compound & case & functional & remark & energy of the heaped or upright form less the flat-lying form [eV] \\
\hline
a 3-atom Ir cluster on TiN(111), with a full layer of NH in the places of the next N & unreacted with the surface & RPBE & the same calculation in r2SCAN+rVV10 missed its lab check; rests on an intact structure that is metastable against reacting with the surface; an idealized termination; the flat form isn't level & -0.71 \\